Calculated properties

DFT-r2SCAN predicts that InP (F-43m) with Sn on 3.12% of the P sites (6.1×10²⁰ cm⁻³) (periodic array of neutral dopants, at the undoped r2SCAN+rVV10 lattice, site symmetry -43m) (remark: not checked against measurements) has an average Sn nearest-neighbor distance of 2.710 Å, a Sn off-centering distance of 0.00 Å and a mean undoped-host bond length at the substitution site of 2.549 Å.
HISS predicts that C on Al's site next to a vacancy of O in alpha-Al2O3 (space group R-3c) (net spin 0 μB at charge +3 and 1 μB at charge +2, in a metastable form at charge +3) (remark: one charge is never the lowest (negative U); such values missed their lab check) has a Franck–Condon relaxation energy in charge state +3 after a vertical transition from charge state +2 of 2.55 eV, a Huang–Rhys factor for lattice relaxation after the charge-state change +2 → +3, evaluated in charge state +3 of 33, an effective phonon energy at charge +3, +3/+2 configuration coordinate of 74 meV, a Franck–Condon relaxation energy in charge state +2 after a vertical transition from charge state +3 of 2.51 eV, a Huang–Rhys factor for lattice relaxation after the charge-state change +3 → +2, evaluated in charge state +2 of 30 and an effective phonon energy at charge +2, +3/+2 configuration coordinate of 80 meV.
r²SCAN molecular dynamics predicts that the recoil ejection of Ti from the surface of F-modified TiN(100) (N → 3 F, 1.4 per nm²), initially bare (Ti kicked along the outward surface normal with 9.235 eV, bonded by 4 Ti-N and 1 Ti-F bonds, 2.04 Å beneath the topmost atom, 0.71 nm² supercell, T = 0 K, single trajectory) has a force on titanium directed back towards the surface at 8.86 fs of 3.14 eV/Å, a force on titanium directed back towards the surface at 18.52 fs of 2.65 eV/Å, a force on titanium directed back towards the surface at 27.3 fs of 3.40 eV/Å, a force on titanium directed back towards the surface at 39.45 fs of 2.96 eV/Å, a force on titanium directed back towards the surface at 54.19 fs of 1.83 eV/Å and a force on titanium directed back towards the surface at 68.17 fs of 1.00 eV/Å.
r²SCAN+rVV10 gives the reaction Ge-Se + HCl → Ge-Cl + H-Se of one molecule with one Ge-Se bond in glassy GeSe (one scissile bond of 2.55 Å selected for a low-lying transition state, with 2 Se around the target Ge and 2 Ge around the leaving Se, whose other bond is at 107° to it) (remark: this method missed its lab check on reaction energies; a learned potential made the glass; the attacked bond doesn't fully break) a Gibbs free energy of reaction at 25 °C with each gas at 1 bar of 0.53 eV, a Gibbs free energy of reaction at 400 °C with each gas at 1 bar of 1.08 eV and a Gibbs free energy of reaction at 900 °C with each gas at 1 bar of 1.78 eV.
r²SCAN+rVV10//rev-vdW-DF2 gives the reaction WOF4(g) + 3/2 N2H4(g) → W(s) + 3/2 N2(g) + H2O(g) + 4 HF(g) (remark: this method missed its lab check, putting depositions too far uphill) an E_elec(products) − E_elec(reactants) of 1.99 eV, a reaction Gibbs energy at 200 °C with all gaseous species at partial pressures of 1 bar of -0.93 eV, a reaction Gibbs energy at 300 °C with all gaseous species at partial pressures of 1 bar of -1.47 eV and a reaction Gibbs energy at 400 °C with all gaseous species at partial pressures of 1 bar of -2.03 eV.
r²SCAN-D4/SMD//B3LYP-D4 gives the aqueous cleavage of the Si-Si bond of Si(SiH3)F2-SiH3 (a cluster model of silicon) by water (1 further explicit water, in pure water, direct path with no adduct) (remark: this method missed its lab check) a free energy of the pre-reaction complex with respect to the isolated reactants at 25 °C of 18.1 kJ mol⁻¹, a free energy of the activated complex relative to the isolated reactants, Si-O bond forming as the Si-Si bond breaks with H transfer, 25 °C of 101.9 kJ mol⁻¹ and a free energy of the product complex with respect to the isolated reactants at 25 °C of -101.3 kJ mol⁻¹.
r²SCAN+rVV10 gives acetic acid adsorbed on AlN(0001), with OH on three in four of the top Al atoms and H2O on the rest (non-dissociative adsorption, θ = 1.00 nm⁻²) (remark: the slab has an unscreened polarization field; the surface is metastable, as it has a lower form; at best metastable, as a reacted form is lower in r2SCAN+rVV10) a net charge of the adsorbed species by Bader partitioning of -0.03 e and a change in vacuum level on adsorption of -0.42 eV.
HISS predicts that a Pt substitutional (Pt_C) in cubic diamond (carbon) (total magnetic moment 0 μB for q = +2 and 1 μB for q = +1) (remark: such values missed their lab check) has a Franck–Condon relaxation energy in charge state +2 after a vertical transition from charge state +1 of 0.30 eV, a Huang–Rhys factor for lattice relaxation after the charge-state change +1 → +2, evaluated in charge state +2 of 9.9, an effective phonon energy at charge +2, +2/+1 configuration coordinate of 31 meV, a Franck–Condon relaxation energy in charge state +1 after a vertical transition from charge state +2 of 0.30 eV, a Huang–Rhys factor for lattice relaxation after the charge-state change +2 → +1, evaluated in charge state +1 of 10 and an effective phonon energy at charge +1, +2/+1 configuration coordinate of 30 meV.
rev-vdW-DF2 gives the Nb_4 cluster on the clean wurtzite ZnO(10-10) surface (lowest-energy isomer identified, without surface reaction) (remark: the same calculation in r2SCAN+rVV10 missed its lab check; rests on an intact structure that is metastable against reacting with the surface; the flat form isn't level) a −E_form per atom of the adsorbed cluster, relative to isolated adatoms (positive = stable) of 1.45 eV, a binding energy of one atom to the rest of the adsorbed cluster, relative to an isolated adatom (positive if bound) of 1.56 eV and an excess energy per atom relative to the bulk metal of 1.88 eV.
DFT-r2SCAN gives an O vacancy with added NH near the interface of amorphous SiO2 on amorphous InGaZnO4 (2.2 Å into the amorphous InGaZnO4 from interface 1) (remark: one site in one model; one charge is only metastable; the glass itself may hold the carrier; the same calculation in HSE06 missed its lab check) a thermodynamic charge-state transition energy (+1/0) measured from the valence band top of amorphous InGaZnO4 of -0.02 eV.
HSE06 on r²SCAN geometries gives a Zn atom (bonded to 5 O; 3.52 Å from the defect) at interstitial H (charge +1; as a hydroxyl; nearest metals In at 2.4 Å, Zn at 2.4 Å, Zn at 2.5 Å, Zn at 2.6 Å and Zn at 2.7 Å) in amorphous 2:1:3 indium-gallium-zinc oxide (remark: such values missed their lab check; a learned potential made the glass) a ⁶⁷Zn quadrupole coupling constant (C_Q) of 15.4 MHz.
G0W0@ωB97X-D3(BJ)//ωB97X-D3(BJ) gives gaseous MoH (name: molybdenum monohydride) (remark: not checked against measurements) a binding energy of occupied level 1, counted from the highest, with levels of like energy grouped of 7.6 eV, a binding energy of occupied level 2, counted from the highest, with levels of like energy grouped of 8.5 eV, a binding energy of occupied level 3, counted from the highest, with levels of like energy grouped of 9.9 eV and a binding energy of occupied level 4, counted from the highest, with levels of like energy grouped of 10.5 eV.